With r2SCAN meta-GGA, we obtain for the Σ19 (331)[1-10] symmetric tilt grain boundary in bcc Nb a minimum Nb-Nb distance of 2.52 Å.